Computed values

| formula | symmetry | theory | result |
|---|---|---|---|
| CaCd3Ge | P4/nmm | DFT (PBEsol) | D_calc 6.472 g/cc; nearest-neighbor distance averaged over all atoms 2.800 Å; unit cell dimension a 6.177 Å; c 6.051 Å; mean Ge–neighbor distance (5 nearest neighbors) 2.722 Å |
| MgZnS2 | P-4m2 | DFT (PBE) | D_calc 2.957 g/cc; nearest-neighbor distance averaged over all atoms 2.394 Å; mean Zn–neighbor distance (4 nearest neighbors) 2.376 Å; mean Mg–neighbor distance (4 nearest neighbors) 2.449 Å |
| Na6ZnSe2S2 | Cmc2_1 | DFT (r2SCAN) | D_calc 2.845 g/cc; nearest-neighbor distance averaged over all atoms 2.626 Å; unit cell dimension a 9.085 Å; unit cell dimension b 15.58 Å; c 7.017 Å; average nearest-neighbor distance for selenium atoms 2.494 Å |
| HfZrGeSiO8 | I-4 | DFT (PBEsol) | D_calc 6.871 g/cc; nearest-neighbor distance averaged over all atoms 1.788 Å; unit cell dimension a 4.794 Å; c 10.48 Å; mean Zr–neighbor distance (8 nearest neighbors) 2.203 Å; mean Hf–neighbor distance (8 nearest neighbors) 2.184 Å |
| KRbY2Cd2As4 | Cm | DFT (PBEsol) | D_calc 5.207 g/cc; nearest-neighbor distance averaged over all atoms 2.865 Å; unit cell dimension a 14.97 Å; unit cell dimension b 4.127 Å; c 8.536 Å; lattice parameter β (conventional cell) 90.08 deg |
| SrMgO4 | P2_1/c | DFT (PBEsol) | D_calc 4.091 g/cc; nearest-neighbor distance averaged over all atoms 1.736 Å; unit cell dimension a 5.143 Å; unit cell dimension b 4.937 Å; c 5.628 Å; lattice parameter β (conventional cell) 91.85 deg |
| K2ZnTe2 | Ibam | DFT (PBE) | D_calc 3.594 g/cc; nearest-neighbor distance averaged over all atoms 3.052 Å; unit cell dimension a 7.367 Å; unit cell dimension b 14.19 Å; c 7.048 Å; mean Zn–neighbor distance (4 nearest neighbors) 2.725 Å |
| KNaAg2Se2 | Cm | DFT (PBE) | D_calc 4.369 g/cc; nearest-neighbor distance averaged over all atoms 2.761 Å; unit cell dimension a 17.68 Å; unit cell dimension b 4.587 Å; c 9.766 Å; lattice parameter β (conventional cell) 123.2 deg |